DFT results

Compound & Symmetry & Method & Theoretical band gap [eV] & experiment \\
\hline
monoclinic Rb3GeO3 & C2/m, monoclinic & r2SCAN & 2.88 & - \\
monoclinic BaGeP2Se6 & P2_1, monoclinic & HSE06 & 2.82 & - \\
C1b MgAgAs & - & HSE06 & 0.20 & - \\
orthorhombic LiN & Pmmm, orthorhombic & r2SCAN & 0.00 & - \\
cubic LuPaTc2 & Fm-3m, cubic & PBEsol & 0.00 & - \\
ilmenite NaSbO3 & - & r2SCAN & 3.61 & band gap = 3.6 eV (ilmenite) \\
cubic Hg3S2F2 & I2_13, cubic & DD-r2SCANH with spin-orbit coupling & 3.73 & - \\
monoclinic Rb3CrN3 & C2/m, monoclinic & HSE06 & 1.82 & - \\